DFT results

Ti₃C₂Si (space group P6₃/mmc, No. 194), +3% biaxial strain in the (10-10) plane, other dimensions held / PET-MAD-S 1.6 (machine-learned potential) / energy relative to the unstrained structure 27.74 meV per atom / average in-plane stress (tensile positive) 11.61 GPa
Hf2Si5C4Ge3 (space group R3m), at 1 GPa / PBEsol / atomic volume 15.1 Å^3/atom
KLiCrO₄ (space group I-4, No. 82) / PBEsol / calculated E_g (direct) 3.094 eV
9R perovskite BaSiO₃, +0.75% biaxial strain in the (0001) plane / PBEsol / harmonic mean of the directional hole effective masses 1.785 m₀ / energy relative to the unstrained structure 1.216 meV per atom / average in-plane stress (tensile positive) 2.591 GPa
MnFe₂MgN (space group P4/mmm, No. 123) / PBEsol / a-axis lattice constant 3.782 Å / c 3.740 Å / D_calc 6.361 g/cm^3 / average nearest-neighbor distance 2.036 Å / shortest center-to-vertex distance in the Mg coordination polyhedron 2.660 Å / longest Mg–X distance (X = first-shell neighbor) 2.675 Å
MnFe₅CoNi (space group Immm, No. 71), -1.5% biaxial strain in the (001) plane / MEAM (force field) / atomic volume 11.6 Å^3/atom
hexagonal WC (space group P-6m2), +1.5% biaxial strain in the (11-20) plane / MS-PBEl / mean density of states in a window of roughly ±0.2 eV centred on E_F 0.135 states/eV per atom / energy relative to the unstrained structure 12.79 meV per atom / average in-plane stress (tensile positive) 13.12 GPa
CoPd₂PtS₆ (space group R-3, No. 148) / MACE-MPA-0 (machine-learned potential) / atomic volume 18.0 Å^3/atom
CoPtNi₂Si₄ (space group I4mm, No. 107) / HISS / calculated band gap 0.00 eV
Ca₂MgNi₄Al₃ (space group P-4m2, No. 115), +1.6% uniaxial strain along [001] / v2-sregTM (remark: doubtful) / mean density of states in a window of roughly ±0.2 eV centred on E_F 0.616 states/eV per atom
Li₂ThBi₂ (space group P-3m1, No. 164) / PBEsol / harmonic mean of the directional hole effective masses 0.259 m₀
Ta₂Se₃ (space group P2₁/m, No. 11), +3% biaxial strain in the (001) plane, other dimensions held / OFR2 / calculated band gap 0.00 eV
Nb₄CrCN₄ (space group I4mm, No. 107) / r2SCAN / mean density of states in a window of roughly ±0.2 eV centred on E_F 0.386 states/eV per atom / degree of spin polarisation around E_F 2.76 % / max. atomic spin moment m_s 2.942 μB
Zr₈Au₄Zn₃Hg (space group Immm, No. 71) / PBEsol / formation energy -0.41 eV per atom
UAuAs2 (space group P4/nmm) / PBEsol / total magnetic moment per atom 0.52 μB/atom
CaYSe₂ (space group R-3m, No. 166), +4.5% biaxial strain in the (0001) plane / r2SCAN / atomic volume 26.0 Å^3/atom